NaReO4 [I41/a]; r2SCAN; electron effective mass m*: 3.10 m0
monoclinic SnSb2F8 [C2/m]; r2SCAN+rVV10; electron effective mass m*: 1.50 m0
orthorhombic Tl2U2Se5 [Cmce]; r2SCAN+rVV10; electron effective mass m*: 4.40 m0
orthorhombic CoInZrSe3 [Cmcm]; r2SCAN; electron effective mass m*: 0.76 m0